{"formula": "SrAg2Al", "sg": "R-3m, rhombohedral", "xc": "r2SCAN", "mean Sr Bader volume [Å³]": 21.6, "mean Ag Bader volume [Å³]": 29.3, "mean Al Bader volume [Å³]": 18.6}
{"formula": "ScRu6As4", "sg": "P-6m2, hexagonal", "xc": "r2SCAN", "mean Sc Bader volume [Å³]": 11.3, "mean Ru Bader volume [Å³]": 15.7, "mean As Bader volume [Å³]": 15.0}
{"formula": "C16H15NOS", "sg": "Cc, monoclinic", "xc": "r2SCAN+rVV10", "mean C Bader volume [Å³]": 9.9, "mean H Bader volume [Å³]": 6.7, "mean O Bader volume [Å³]": 18.7, "mean N Bader volume [Å³]": 10.3, "mean S Bader volume [Å³]": 24.2}
{"formula": "YPd2Sn", "sg": "P21/m", "xc": "r2SCAN", "mean Y Bader volume [Å³]": 14.4, "mean Pd Bader volume [Å³]": 21.2, "mean Sn Bader volume [Å³]": 21.5}
{"formula": "Fe2SnBr8", "sg": "C2/m, monoclinic", "xc": "r2SCAN+U+rVV10", "mean Fe Bader volume [Å³]": 12.5, "mean Sn Bader volume [Å³]": 23.1, "mean Br Bader volume [Å³]": 38.9}
{"formula": "eta′-Cu6Sn5", "xc": "r2SCAN", "mean Cu Bader volume [Å³]": 14.0, "mean Sn Bader volume [Å³]": 22.1}
{"formula": "Rb2LiSb", "sg": "Cmcm, orthorhombic", "xc": "r2SCAN+rVV10", "mean Rb Bader volume [Å³]": 33.8, "mean Li Bader volume [Å³]": 5.2, "mean Sb Bader volume [Å³]": 81.7}
{"formula": "Zn2SiTe4", "sg": "I-42m, tetragonal", "xc": "r2SCAN+rVV10", "mean Zn Bader volume [Å³]": 17.0, "mean Si Bader volume [Å³]": 16.4, "mean Te Bader volume [Å³]": 39.5}
{"formula": "La3Ni2Si4", "sg": "C2/m", "xc": "r2SCAN", "mean La Bader volume [Å³]": 22.2, "mean Ni Bader volume [Å³]": 16.5, "mean Si Bader volume [Å³]": 20.8}
{"formula": "YPtGa4", "sg": "P-1, triclinic", "xc": "r2SCAN", "mean Y Bader volume [Å³]": 15.7, "mean Pt Bader volume [Å³]": 23.1, "mean Ga Bader volume [Å³]": 17.7}
{"formula": "KYF4", "sg": "P31", "xc": "r2SCAN", "mean K Bader volume [Å³]": 19.3, "mean Y Bader volume [Å³]": 12.1, "mean F Bader volume [Å³]": 16.3}
{"formula": "full-Heusler Ru2MnGe", "xc": "r2SCAN", "mean Ru Bader volume [Å³]": 15.6, "mean Mn Bader volume [Å³]": 9.6, "mean Ge Bader volume [Å³]": 12.4}
{"formula": "LaCo3Cr4O12", "sg": "Im-3", "xc": "r2SCAN+U", "mean La Bader volume [Å³]": 15.7, "mean Co Bader volume [Å³]": 8.8, "mean Cr Bader volume [Å³]": 7.3, "mean O Bader volume [Å³]": 10.6}
{"formula": "ZrTe3O8", "sg": "Ia-3", "xc": "r2SCAN", "mean Zr Bader volume [Å³]": 9.9, "mean Te Bader volume [Å³]": 18.4, "mean O Bader volume [Å³]": 15.0}
{"formula": "PtSbS", "sg": "Pca21, orthorhombic", "xc": "r2SCAN", "mean Pt Bader volume [Å³]": 21.3, "mean Sb Bader volume [Å³]": 20.6, "mean S Bader volume [Å³]": 20.7}
{"formula": "Mn3Sn", "sg": "Fm-3m, cubic", "xc": "r2SCAN", "mean Mn Bader volume [Å³]": 14.3, "mean Sn Bader volume [Å³]": 22.6}